HSE06 run on BeZnSi2P4 [I-4], Sb-on-Zn substitution (Sb_Zn), 1 of 4 replaced finished: calculated widest band gap in the vicinity of the Fermi level = 0.407 eV, calculated energy gap between occupied and unoccupied states = 0.000 eV
SevenNet-0 (machine-learned potential) run on FeCo2Ga [Fm-3m], Pt substituting for Ga, 1 in 8 finished: ΔE_sub = 0.87 eV
LDA run on HfZrVTe6 [R3] finished: mean density of states in a window of roughly ±0.4 eV centred on EF = 0.517 states/eV per atom, spin polarization near EF = 47.86 %, largest local magnetic moment (spin contribution) = 1.416 μB
PBEsol run on HfScAs [Pmm2] finished: volume = 18.8 A^3/atom